Relaxed structures from a DFT study of these cases:
- an O vacancy with added 2 H near the interface of amorphous HfO2 on amorphous SiO2
- an O vacancy near the interface of amorphous HfO2 on amorphous SiO2

They can include metastable forms and reference structures, such as a clean host or a free molecule. Learned potentials proposed many of the starting structures, and made any amorphous part.

A periodic cell (Hf40O149Si35, charge -2), relaxed in r2SCAN:
224
Lattice="11 0 0 0 11 0 0 0 24.3671" pbc="T T T"
O 6.955 3.686 0.014
O 5.269 10.219 0.015
Si 7.932 2.38 0.138
Hf 3.305 10.824 0.145
Hf 8.042 7.334 0.181
O 1.22 3.222 0.537
O 0.707 8.786 0.52
O 6.971 1.271 0.891
Hf 4.329 7.686 0.855
O 9.265 2.812 0.995
O 1.645 0.29 1.145
Hf 10.596 4.606 1.148
O 6.259 8.008 1.23
O 9.02 8.714 1.413
Hf 10.798 10.471 1.384
O 8.746 5.806 1.462
Hf 7.25 10.086 1.494
O 3.966 0.938 1.807
O 3.394 9.296 1.868
O 8.959 0.167 1.968
Hf 2.177 2.076 2.07
O 0.699 5.855 2.243
O 3.512 6.759 2.431
O 4.195 3.43 2.486
Hf 5.656 1.995 2.647
O 0.136 1.335 2.726
O 7.396 3.031 2.943
O 5.83 10.812 2.893
O 0.245 9.18 2.968
Hf 9.25 1.899 3.095
O 9.866 4.111 3.19
Hf 1.705 7.678 3.187
Hf 7.953 4.989 3.253
O 7.581 9.196 3.339
O 1.484 3.4 3.396
Hf 9.384 8.336 3.431
Hf 3.756 10.476 3.476
Hf 4.116 5.146 3.642
O 6.063 5.569 3.591
O 2.508 0.977 3.87
Hf 0.478 5.004 4.295
O 8.451 6.709 4.305
O 8.237 0.632 4.383
O 0.023 7.14 4.37
O 2.807 8.785 4.448
O 2.286 5.998 4.517
O 5.401 1.696 4.579
Hf 6.705 10.176 4.874
Hf 1.216 2.002 5.065
O 10.103 2.319 5.104
O 4.713 10.226 5.204
O 4.004 3.914 5.25
O 9.405 9.128 5.327
O 7.74 4.471 5.4
O 6.228 8.22 5.445
O 4.576 6.328 5.543
O 0.386 0.182 5.718
O 1.417 3.926 5.772
Hf 6.652 6.273 5.777
O 10.273 5.311 5.96
Hf 9.295 0.312 6.107
Hf 4.205 8.409 6.122
Hf 9.983 7.325 6.207
Hf 4.577 2.255 6.337
Hf 9.202 3.61 6.532
O 2.566 1.656 6.565
Hf 2.896 5.192 6.56
O 7.404 10.648 6.7
O 8.212 6.897 7.046
O 8.488 1.843 7.142
O 0.562 8.117 7.138
Hf 0.921 10.14 7.3
O 3.262 7.078 7.407
O 2.88 9.762 7.36
O 5.036 0.607 7.52
O 6.072 2.929 7.534
O 0.098 3.032 7.819
O 3.586 3.699 7.841
O 1.351 5.592 7.886
O 6.068 5.817 7.917
O 5.199 8.798 7.851
O 9.93 10.42 7.85
Hf 6.906 1.048 8.274
O 8.936 4.331 8.363
Hf 1.96 2.273 8.496
O 1.059 0.487 8.772
Hf 1.787 7.461 8.771
Hf 7.959 6.085 8.942
Hf 4.172 10.387 8.931
Hf 10.973 4.623 9.089
Hf 5.281 4.029 9.211
O 9.958 6.55 9.211
Hf 5.034 7.404 9.289
O 3.505 1.347 9.467
O 3.325 8.496 9.643
O 6.265 10.459 9.57
O 8.597 1.164 9.685
O 4.052 5.732 9.69
O 0.568 8.949 9.664
O 7.06 7.651 9.762
Hf 10.291 10.919 9.889
O 6.18 2.238 9.987
O 1.564 3.603 9.975
O 7.045 4.662 10.137
O 1.247 6.293 10.392
Hf 8.18 2.94 10.632
O 10.01 3.79 10.739
O 9.243 9.302 10.777
Hf 10.54 7.614 10.905
O 4.189 3.701 11.011
Hf 7.208 9.365 10.978
O 0.004 1.145 11.159
O 4.058 10.607 11.174
O 5.22 8.327 11.268
Hf 4.246 1.725 11.417
Hf 2.755 5.178 11.433
O 8.947 6.614 11.767
Hf 0.603 2.974 11.958
Si 4.246 9.325 12.134
O 7.415 10.868 12.216
O 2.546 1.744 12.396
O 7.962 2.433 12.479
O 0.484 7.356 12.621
O 5.524 1.59 12.898
O 7.281 8.132 12.942
O 2.91 8.827 12.896
Si 7.073 1.198 13.06
O 3.33 6.035 13.147
Si 8.411 6.955 13.229
O 10.771 4.096 13.33
O 5.238 9.707 13.396
Si 1.623 1.383 13.788
O 1.424 10.748 13.811
O 7.748 5.744 14.087
Si 6.193 8.621 14.094
Si 0.086 7.321 14.174
O 9.495 7.689 14.189
Si 2.138 9.39 14.23
O 5.382 7.282 14.437
Si 4.2 6.146 14.484
O 7.443 0.913 14.622
O 4.794 4.652 14.727
Si 10.807 4.405 14.877
O 1.028 8.416 14.877
O 2.722 1.607 15.01
O 0.24 5.964 15.029
O 7.084 9.318 15.246
O 9.319 4.068 15.431
O 3.215 9.559 15.437
Si 8.049 5.026 15.518
Si 7.634 10.784 15.732
O 0.733 3.627 15.938
O 3.498 6.555 15.918
Si 5.277 3.925 16.092
O 6.868 4.106 16.096
O 4.887 2.377 16.209
O 9.175 10.786 16.252
Si 3.403 1.784 16.433
O 8.413 6.163 16.628
O 0.33 1.185 16.943
Si 3.397 9.852 16.998
O 6.762 0.11 17.057
Si 0.92 2.695 17.226
O 3.47 0.417 17.265
O 2.509 2.689 17.441
O 4.527 4.629 17.355
Si 4.175 6.205 17.359
Si 9.956 0.501 17.475
O 4.837 9.34 17.506
O 5.641 6.865 17.596
O 2.333 9.133 17.977
Si 8.85 5.838 18.145
Si 6.112 10.103 18.118
O 9.092 1.69 18.191
O 8.836 4.261 18.425
O 10.247 6.55 18.519
O 3.181 6.676 18.534
O 7.07 8.863 18.544
O 0.204 3.203 18.596
O 10.241 10.423 18.648
Si 6.513 7.367 18.854
Si 9.642 3 18.981
O 7.768 6.437 19.157
Si 2.549 8.04 19.15
O 5.801 10.976 19.441
O 1.144 7.728 19.8
Si 10.638 7.23 19.932
O 5.69 7.25 20.22
Si 9.744 10.134 20.162
O 9.761 8.532 20.345
O 3.496 8.589 20.369
O 8.249 10.671 20.436
Si 6.816 0.376 20.627
O 9.441 2.845 20.587
O 6.99 1.973 20.718
O 10.497 6.125 21.111
Si 4.521 7.656 21.225
O 10.723 10.92 21.187
Si 8.133 2.782 21.542
O 3.707 6.35 21.712
O 7.599 4.262 21.89
O 6.143 10.879 22.004
O 5.284 8.43 22.445
O 0.892 1.9 22.548
Si 0.318 0.364 22.62
O 5.078 4.314 22.648
O 1.004 7.514 22.63
Si 10.657 6.558 22.674
O 2.489 4.151 22.755
Si 3.742 5.205 22.875
O 1.619 10.311 22.872
O 8.386 2.018 22.965
Si 6.59 4.646 23.111
Si 6.094 9.693 23.073
O 9.4 7.41 23.152
Si 1.93 2.789 23.448
O 6.771 6.163 23.545
Si 1.512 8.74 23.525
O 10.787 5.304 23.688
O 3.11 8.711 23.828
O 7.505 9.341 23.765
O 10.366 0.102 23.865
O 3.119 1.766 23.865
O 3.84 5.997 24.267

A periodic cell (H2Hf40O149Si35, charge +1, net moment 1 μB), relaxed in r2SCAN:
226
Lattice="11 0 0 0 11 0 0 0 24.3671" pbc="T T T"
O 6.925 3.682 0.119
Si 7.908 2.38 0.202
Hf 8.005 7.346 0.157
Hf 3.253 10.792 0.174
O 0.69 8.743 0.492
O 1.148 3.252 0.558
Hf 4.311 7.665 0.852
O 6.963 1.254 0.962
O 9.255 2.814 1.043
Hf 10.59 4.641 1.143
O 1.595 0.278 1.232
O 6.233 8.036 1.254
Hf 10.777 10.397 1.331
O 9.007 8.714 1.407
O 8.72 5.824 1.47
Hf 7.239 10.078 1.493
O 3.964 0.906 1.821
O 3.339 9.271 1.875
O 8.995 0.163 1.98
Hf 2.205 2.108 2.038
O 0.673 5.898 2.267
O 4.199 3.409 2.482
O 3.498 6.744 2.453
Hf 5.657 1.975 2.646
O 0.18 1.452 2.9
O 5.809 10.79 2.911
O 7.383 3.033 2.974
O 0.224 9.152 2.962
Hf 9.254 1.909 3.083
O 9.853 4.139 3.212
Hf 7.933 4.985 3.207
Hf 1.686 7.673 3.179
O 7.576 9.198 3.343
O 1.558 3.489 3.384
Hf 9.364 8.319 3.42
Hf 3.728 10.472 3.467
Hf 4.078 5.12 3.624
O 6.036 5.547 3.619
O 2.56 1.026 3.888
Hf 0.447 5.02 4.305
O 8.407 6.694 4.318
O 8.212 0.636 4.38
O 10.993 7.139 4.405
O 2.775 8.781 4.475
O 5.43 1.681 4.601
O 2.262 6.002 4.557
Hf 6.677 10.178 4.856
Hf 1.163 2.024 4.966
O 10.041 2.356 5.16
O 4.683 10.225 5.21
O 3.968 3.904 5.271
O 9.372 9.127 5.328
O 7.699 4.457 5.437
O 6.199 8.225 5.438
O 4.553 6.319 5.551
O 0.334 0.207 5.669
Hf 6.631 6.272 5.711
O 1.366 3.903 5.796
O 10.252 5.315 6.015
Hf 9.253 0.353 6.068
Hf 4.181 8.399 6.084
Hf 9.95 7.346 6.211
Hf 4.542 2.226 6.291
Hf 9.143 3.645 6.544
Hf 2.863 5.194 6.529
O 2.509 1.627 6.573
O 7.381 10.666 6.703
O 8.179 6.851 7.054
O 0.544 8.166 7.145
O 8.49 1.847 7.192
Hf 0.934 10.196 7.218
O 2.848 9.744 7.368
O 4.999 0.611 7.528
O 6.041 2.915 7.517
O 3.288 7.059 7.452
O 5.178 8.84 7.832
O 9.91 10.359 7.825
O 3.544 3.719 7.878
O 1.336 5.6 7.926
O 0.126 3.055 7.96
O 6.017 5.806 7.975
Hf 6.875 1.022 8.24
Hf 1.966 2.285 8.446
O 8.946 4.29 8.476
Hf 1.765 7.505 8.734
O 0.995 0.504 8.772
Hf 7.938 6.091 8.948
Hf 4.129 10.391 8.925
Hf 5.305 4.028 9.143
Hf 10.974 4.661 9.132
O 9.948 6.557 9.23
Hf 5.035 7.439 9.221
O 3.464 1.343 9.475
O 3.296 8.51 9.642
O 6.21 10.489 9.597
O 8.628 1.146 9.699
O 7.047 7.681 9.725
O 0.529 8.967 9.719
Hf 10.223 10.794 9.746
O 4.036 5.787 9.772
O 6.181 2.244 9.986
O 1.581 3.599 10.123
O 7.025 4.666 10.156
O 1.25 6.304 10.39
Hf 8.155 2.95 10.583
O 9.211 9.292 10.754
O 4.199 3.677 10.927
O 10.044 3.806 10.92
Hf 10.521 7.6 10.917
Hf 7.155 9.368 10.981
Hf 2.819 5.133 11.229
O 5.197 8.36 11.215
O 3.949 10.631 11.201
O 10.988 1.034 11.286
Hf 4.277 1.715 11.381
O 8.889 6.635 11.732
Hf 0.596 3.022 11.984
Si 4.192 9.308 12.096
H 10.886 0.645 12.172
O 7.425 10.866 12.21
O 2.533 2.081 12.379
O 7.988 2.424 12.438
O 0.412 7.231 12.657
O 2.87 8.699 12.822
O 5.538 1.601 12.866
O 7.202 8.148 12.917
Si 7.089 1.198 13.047
O 3.269 5.787 13.107
Si 8.326 6.972 13.187
O 5.161 9.708 13.371
O 0.902 4.289 13.741
H 1.705 4.855 13.666
Si 1.716 1.495 13.788
O 2.06 10.912 13.825
O 7.667 5.737 14.001
Si 6.115 8.626 14.087
Si 10.993 7.487 14.181
O 9.389 7.719 14.165
Si 2.245 9.371 14.186
O 5.289 7.258 14.329
Si 4.233 6.011 14.409
O 7.459 0.917 14.6
O 4.962 4.576 14.627
O 0.821 8.776 14.661
O 9.55 4.138 14.781
O 2.565 2.187 14.997
Si 0.038 4.658 15.136
O 0.278 6.246 15.195
O 7.021 9.339 15.223
Si 8.172 4.865 15.279
O 3.253 9.166 15.428
Si 7.64 10.792 15.727
O 7.07 3.83 15.84
O 3.468 6.304 15.825
Si 5.45 3.819 15.986
O 4.878 2.318 16.168
O 9.192 10.828 16.233
Si 3.336 1.877 16.376
O 0.559 3.951 16.451
O 8.623 5.859 16.472
O 3.148 0.355 16.805
O 0.292 1.317 16.929
Si 3.348 9.782 16.918
O 6.805 0.153 17.055
O 4.826 4.611 17.266
Si 4.215 6.119 17.273
Si 9.961 0.536 17.483
Si 0.935 2.734 17.463
O 2.542 2.697 17.534
O 5.55 7.017 17.467
O 4.804 9.538 17.51
O 2.34 9.045 17.934
Si 8.895 5.739 18.064
Si 6.128 10.173 18.128
O 9.107 1.673 18.287
O 3.174 6.543 18.43
O 8.962 4.2 18.481
O 10.221 6.554 18.466
O 7.037 8.885 18.517
O 10.291 10.425 18.612
Si 6.476 7.378 18.749
O 0.286 3.038 18.907
O 7.689 6.365 18.882
Si 9.681 2.937 19.143
Si 2.567 7.918 19.082
O 5.831 0.045 19.443
O 1.171 7.608 19.75
Si 10.639 7.203 19.889
Si 9.775 10.133 20.128
O 5.732 7.174 20.155
O 3.531 8.478 20.277
O 9.796 8.529 20.294
O 8.282 10.684 20.408
Si 6.852 0.393 20.638
O 9.431 2.837 20.731
O 6.991 1.99 20.764
O 10.45 6.111 21.078
Si 4.563 7.59 21.17
O 10.759 10.904 21.162
Si 8.096 2.786 21.636
O 3.757 6.296 21.701
O 7.573 4.265 21.998
O 6.172 10.871 21.998
O 5.292 8.415 22.383
Si 0.32 0.355 22.603
O 0.884 1.892 22.56
Si 10.615 6.561 22.635
O 0.959 7.528 22.575
O 5.042 4.253 22.741
O 2.452 4.146 22.767
Si 3.72 5.181 22.891
O 1.63 10.314 22.898
O 8.334 1.995 23.044
O 9.343 7.396 23.116
Si 6.064 9.682 23.05
Si 6.54 4.626 23.203
Si 1.875 2.807 23.476
Si 1.504 8.714 23.494
O 6.685 6.152 23.632
O 10.765 5.337 23.69
O 10.357 0.073 23.839
O 3.096 8.68 23.826
O 7.466 9.336 23.781
O 3.032 1.803 24.028
O 3.782 5.991 24.278
O 5.214 10.214 24.346

A periodic cell (H2Hf40O149Si35, charge +1, net moment 1 μB), relaxed in r2SCAN:
226
Lattice="11 0 0 0 11 0 0 0 24.3671" pbc="T T T"
O 6.961 3.671 0.08
Si 7.938 2.367 0.184
Hf 8.029 7.339 0.151
Hf 3.282 10.785 0.19
O 0.734 8.746 0.534
O 1.17 3.248 0.558
Hf 4.327 7.647 0.861
O 6.989 1.252 0.954
O 9.271 2.804 1.049
Hf 10.602 4.62 1.158
O 6.248 8.012 1.237
O 1.626 0.276 1.252
O 9.025 8.706 1.41
Hf 10.803 10.407 1.367
O 8.724 5.821 1.488
Hf 7.253 10.07 1.49
O 3.986 0.903 1.834
O 3.379 9.272 1.885
O 8.999 0.147 1.992
Hf 2.23 2.111 2.041
O 0.669 5.888 2.283
O 4.193 3.4 2.485
O 3.491 6.731 2.454
Hf 5.665 1.966 2.654
O 0.17 1.423 2.903
O 5.828 10.786 2.921
O 7.385 3.03 2.978
O 0.223 9.143 2.989
Hf 9.244 1.894 3.088
O 9.848 4.127 3.227
Hf 7.936 4.981 3.218
Hf 1.682 7.661 3.192
O 7.566 9.157 3.332
O 1.541 3.477 3.383
Hf 9.362 8.296 3.416
Hf 3.74 10.468 3.478
Hf 4.068 5.109 3.631
O 6.03 5.529 3.643
O 2.558 1.019 3.888
Hf 0.435 5.009 4.32
O 8.406 6.676 4.34
O 8.201 0.615 4.38
O 10.982 7.124 4.42
O 2.778 8.771 4.483
O 5.403 1.685 4.601
O 2.251 5.992 4.562
Hf 6.687 10.135 4.855
Hf 1.154 2.004 4.961
O 10.024 2.34 5.166
O 4.698 10.202 5.215
O 3.954 3.901 5.276
O 9.344 9.114 5.327
O 7.7 4.436 5.464
O 6.197 8.196 5.464
O 4.533 6.312 5.565
O 0.321 0.191 5.671
Hf 6.608 6.239 5.724
O 1.355 3.89 5.796
Hf 9.238 0.334 6.071
O 10.238 5.303 6.05
Hf 4.176 8.388 6.105
Hf 9.923 7.331 6.215
Hf 4.52 2.223 6.297
Hf 2.846 5.189 6.539
O 2.496 1.621 6.561
Hf 9.152 3.613 6.564
O 7.365 10.643 6.708
O 8.156 6.823 7.067
O 8.448 1.831 7.178
O 0.522 8.136 7.156
Hf 0.912 10.168 7.22
O 2.833 9.738 7.371
O 4.972 0.586 7.521
O 6.002 2.9 7.545
O 3.258 7.052 7.465
O 9.891 10.341 7.816
O 0.07 3.055 7.919
O 3.521 3.71 7.873
O 1.317 5.582 7.942
O 5.153 8.815 7.871
O 5.973 5.797 7.997
Hf 6.834 1.002 8.226
Hf 1.936 2.277 8.438
O 8.857 4.192 8.565
O 0.971 0.495 8.759
Hf 1.736 7.471 8.758
Hf 4.098 10.375 8.932
Hf 7.888 6.094 8.954
Hf 10.964 4.633 9.146
Hf 5.234 4.025 9.181
O 9.897 6.5 9.252
Hf 4.986 7.415 9.271
O 3.454 1.347 9.468
O 6.188 10.494 9.607
O 8.634 1.168 9.672
O 3.259 8.494 9.662
O 0.495 8.951 9.705
Hf 10.198 10.775 9.749
O 3.986 5.759 9.805
O 7.018 7.669 9.765
O 6.191 2.253 10.003
O 1.556 3.585 10.05
O 6.97 4.689 10.184
Hf 8.195 3.025 10.389
O 1.19 6.275 10.435
O 9.156 9.268 10.714
O 10.047 3.688 10.889
Hf 10.493 7.599 10.93
O 4.149 3.669 10.979
Hf 7.124 9.38 10.993
O 3.949 10.621 11.199
O 10.991 0.894 11.335
O 5.173 8.356 11.255
Hf 4.29 1.71 11.374
Hf 2.783 5.187 11.358
O 8.919 6.623 11.826
Hf 0.69 2.918 11.939
H 0.259 0.321 12.074
Si 4.205 9.338 12.146
O 7.508 10.966 12.137
O 2.562 1.866 12.393
O 8.047 2.516 12.505
O 0.43 7.475 12.652
O 5.59 1.658 12.859
O 7.247 8.238 12.928
O 2.931 8.779 12.964
Si 7.097 1.191 13.064
O 3.399 5.997 13.057
H 8.53 3.03 13.189
O 0.613 4.26 13.346
Si 8.35 7.053 13.254
O 5.252 9.81 13.338
O 1.471 10.766 13.67
Si 1.654 1.396 13.796
O 7.595 5.894 14.093
Si 6.162 8.716 14.101
Si 0.021 7.452 14.207
O 9.427 7.795 14.213
Si 2.143 9.422 14.253
Si 4.241 6.155 14.424
O 5.313 7.396 14.39
O 7.532 0.961 14.597
O 9.328 4.095 14.602
O 4.917 4.693 14.653
Si 10.923 4.509 14.773
O 0.973 8.534 14.911
O 2.711 1.648 14.995
O 0.168 6.078 15.033
O 7.074 9.406 15.233
Si 8.117 4.941 15.303
O 3.184 9.685 15.454
O 3.482 6.484 15.839
Si 7.689 10.841 15.751
O 7.005 3.937 15.886
Si 5.388 3.92 16.005
O 4.879 2.402 16.147
O 0.392 3.724 16.08
O 9.233 10.827 16.249
Si 3.381 1.872 16.431
O 8.708 5.846 16.492
O 0.374 1.225 16.959
Si 3.377 9.958 17.033
O 6.824 0.213 17.054
O 3.338 0.532 17.306
Si 0.878 2.76 17.274
O 2.479 2.897 17.298
O 4.735 4.679 17.282
Si 4.212 6.216 17.282
Si 10.019 0.498 17.509
O 5.604 7.023 17.474
O 4.857 9.518 17.451
O 2.371 9.13 17.976
Si 8.927 5.728 18.089
Si 6.151 10.197 18.106
O 9.159 1.659 18.266
O 8.856 4.19 18.522
O 10.288 6.473 18.508
O 3.196 6.636 18.456
O 7.085 8.924 18.483
O 10.31 10.389 18.643
O 0.257 3.176 18.709
Si 6.524 7.422 18.744
O 7.755 6.437 18.89
Si 9.693 2.956 19.093
Si 2.581 7.994 19.118
O 5.85 0.039 19.44
O 1.179 7.674 19.77
Si 10.671 7.183 19.911
O 5.764 7.241 20.147
Si 9.787 10.094 20.155
O 3.546 8.524 20.326
O 9.787 8.488 20.305
O 8.298 10.654 20.424
Si 6.875 0.381 20.636
O 7.055 1.974 20.749
O 9.509 2.81 20.694
O 10.511 6.096 21.109
Si 4.592 7.612 21.177
O 10.771 10.86 21.197
Si 8.173 2.767 21.609
O 3.799 6.301 21.692
O 7.64 4.246 21.963
O 6.186 10.875 21.999
O 5.319 8.415 22.406
Si 0.344 0.341 22.624
O 0.915 1.877 22.565
O 1.002 7.513 22.616
O 5.093 4.253 22.695
Si 10.653 6.556 22.662
O 2.497 4.136 22.768
Si 3.769 5.174 22.872
O 1.656 10.305 22.924
O 8.397 1.987 23.029
O 9.389 7.407 23.131
Si 6.088 9.689 23.057
Si 6.595 4.614 23.157
Si 1.905 2.801 23.479
Si 1.534 8.709 23.527
O 6.751 6.137 23.585
O 10.78 5.327 23.714
O 3.128 8.675 23.843
O 7.492 9.338 23.784
O 10.389 0.071 23.871
O 3.058 1.799 24.044
O 3.84 5.973 24.268
O 5.248 10.229 24.357

A periodic cell (H2Hf40O149Si35, charge +1, net moment 1 μB), relaxed in r2SCAN:
226
Lattice="11 0 0 0 11 0 0 0 24.3671" pbc="T T T"
O 5.245 10.195 0.006
O 6.953 3.666 0.105
Si 7.934 2.364 0.204
Hf 8.033 7.333 0.16
Hf 3.283 10.785 0.182
O 0.727 8.749 0.529
O 1.175 3.241 0.553
Hf 4.335 7.654 0.853
O 6.987 1.244 0.968
O 9.273 2.802 1.056
Hf 10.612 4.617 1.162
O 1.637 0.274 1.25
O 6.257 8.01 1.251
O 9.024 8.702 1.417
Hf 10.81 10.414 1.373
O 8.735 5.813 1.484
Hf 7.257 10.064 1.498
O 3.996 0.901 1.824
O 3.371 9.263 1.886
O 9.005 0.145 2
Hf 2.241 2.111 2.035
O 0.682 5.889 2.28
O 3.505 6.731 2.446
O 4.204 3.4 2.484
Hf 5.674 1.964 2.66
O 0.181 1.429 2.89
O 5.832 10.785 2.925
O 7.394 3.03 2.98
O 0.235 9.146 2.987
Hf 9.256 1.895 3.095
O 9.86 4.13 3.23
Hf 7.946 4.981 3.217
Hf 1.698 7.664 3.183
O 7.578 9.168 3.347
O 1.555 3.481 3.377
Hf 9.375 8.307 3.425
Hf 3.747 10.464 3.473
Hf 4.084 5.114 3.623
O 6.044 5.538 3.637
O 2.575 1.025 3.88
Hf 0.451 5.015 4.318
O 8.418 6.682 4.338
O 8.212 0.624 4.388
O 10.995 7.126 4.416
O 2.787 8.77 4.483
O 5.427 1.686 4.612
O 2.268 5.998 4.553
Hf 6.699 10.153 4.864
Hf 1.178 2.017 4.956
O 10.045 2.352 5.167
O 4.707 10.201 5.208
O 3.98 3.912 5.273
O 9.371 9.12 5.339
O 7.707 4.442 5.458
O 6.219 8.208 5.474
O 0.341 0.2 5.625
O 4.547 6.324 5.557
Hf 6.624 6.253 5.72
O 1.374 3.901 5.794
O 10.253 5.304 6.047
Hf 9.267 0.347 6.082
Hf 4.191 8.392 6.105
Hf 9.937 7.329 6.215
Hf 4.546 2.239 6.306
Hf 2.869 5.202 6.532
O 2.527 1.645 6.552
Hf 9.159 3.624 6.555
O 7.394 10.64 6.722
O 8.171 6.823 7.066
O 0.533 8.137 7.148
O 8.454 1.847 7.166
Hf 0.923 10.166 7.169
O 2.85 9.704 7.339
O 4.996 0.586 7.502
O 3.308 7.046 7.492
O 6.025 2.903 7.575
O 9.96 10.427 7.821
O 0.096 3.053 7.937
O 3.542 3.736 7.871
O 1.33 5.612 7.914
O 5.174 8.843 7.869
O 5.995 5.812 7.997
Hf 6.865 0.992 8.22
Hf 1.953 2.284 8.433
O 8.892 4.213 8.553
O 1.112 0.453 8.701
Hf 1.753 7.502 8.747
Hf 4.078 10.386 8.898
Hf 7.907 6.108 8.959
Hf 10.989 4.674 9.124
Hf 5.252 4.058 9.18
O 9.912 6.536 9.239
Hf 5.009 7.446 9.271
O 3.51 1.382 9.441
O 6.177 10.529 9.625
O 8.622 1.19 9.663
O 3.279 8.514 9.664
O 0.531 8.966 9.712
O 4.054 5.766 9.828
O 7.042 7.695 9.755
Hf 10.326 10.851 9.812
O 6.197 2.256 10.037
O 1.583 3.633 10.051
O 7.003 4.678 10.172
Hf 8.263 3.034 10.384
O 1.205 6.294 10.398
O 9.202 9.32 10.735
O 10.066 3.795 10.892
Hf 10.498 7.635 10.92
O 4.159 3.65 10.979
Hf 7.174 9.408 10.979
O 0.105 1.084 11.107
Hf 4.517 1.7 11.243
O 5.201 8.405 11.247
O 3.933 10.665 11.203
Hf 2.779 5.206 11.32
Hf 0.665 2.845 11.835
O 8.905 6.659 11.805
Si 4.218 9.375 12.133
O 7.492 10.992 12.139
O 2.736 1.937 12.517
O 8.123 2.515 12.507
O 0.443 7.409 12.634
O 5.641 1.729 12.883
O 7.26 8.272 12.928
O 2.957 8.771 12.945
O 3.36 6.023 13.027
Si 7.14 1.224 13.08
H 3.094 2.62 13.112
H 8.57 3.059 13.2
Si 8.353 7.072 13.245
O 5.246 9.842 13.344
O 0.572 4.073 13.388
O 1.428 10.653 13.732
Si 1.389 1.252 13.872
O 7.591 5.913 14.083
Si 6.154 8.734 14.086
Si 0.033 7.379 14.186
O 9.452 7.787 14.202
O 5.304 7.404 14.347
Si 2.169 9.331 14.265
Si 4.214 6.183 14.384
O 7.561 0.963 14.611
O 9.256 4.045 14.583
O 4.861 4.702 14.592
Si 10.86 4.422 14.768
O 1.04 8.392 14.919
O 2.463 1.673 15.029
O 0.124 5.99 14.99
O 7.052 9.406 15.241
Si 8.068 4.923 15.283
O 3.207 9.633 15.461
O 6.931 3.927 15.838
O 3.469 6.51 15.807
Si 7.668 10.836 15.763
Si 5.314 3.917 15.942
O 4.749 2.412 16.026
O 0.283 3.671 16.114
O 9.2 10.802 16.291
Si 3.275 1.874 16.405
O 8.675 5.789 16.493
O 6.771 0.222 17.043
O 0.337 1.195 17.01
Si 3.357 9.944 17.037
O 4.68 4.673 17.229
O 3.307 0.526 17.262
Si 0.819 2.741 17.31
O 2.421 2.892 17.327
Si 4.192 6.224 17.25
O 5.597 7.01 17.442
O 4.823 9.512 17.506
Si 9.981 0.47 17.553
O 2.335 9.138 17.981
Si 8.889 5.693 18.092
Si 6.134 10.2 18.113
O 9.121 1.629 18.313
O 3.187 6.649 18.43
O 10.253 6.433 18.515
O 7.08 8.925 18.453
O 8.8 4.162 18.55
O 0.212 3.164 18.745
Si 6.505 7.427 18.717
O 10.276 10.353 18.673
O 7.724 6.43 18.878
Si 9.65 2.938 19.127
Si 2.555 7.99 19.111
O 5.849 0.033 19.454
O 1.153 7.643 19.747
Si 10.648 7.15 19.911
O 5.736 7.27 20.116
Si 9.763 10.059 20.187
O 3.505 8.514 20.333
O 9.767 8.453 20.325
O 8.275 10.619 20.468
Si 6.862 0.369 20.66
O 9.491 2.801 20.729
O 7.043 1.963 20.768
O 10.509 6.07 21.116
Si 4.575 7.612 21.167
O 10.754 10.838 21.212
Si 8.152 2.759 21.637
O 3.804 6.287 21.677
O 7.624 4.239 21.988
O 6.154 10.874 22.019
O 5.313 8.404 22.398
Si 0.338 0.339 22.628
O 0.911 1.874 22.558
O 0.996 7.515 22.609
O 5.083 4.246 22.719
Si 10.655 6.547 22.664
O 2.49 4.134 22.762
Si 3.761 5.173 22.872
O 1.652 10.306 22.923
O 8.378 1.975 23.05
O 9.385 7.391 23.133
Si 6.082 9.672 23.064
Si 6.583 4.61 23.184
Si 1.904 2.797 23.471
Si 1.529 8.709 23.524
O 6.738 6.134 23.61
O 10.793 5.323 23.72
O 3.124 8.677 23.838
O 7.491 9.328 23.782
O 10.388 0.08 23.88
O 3.06 1.794 24.029
O 3.825 5.986 24.259
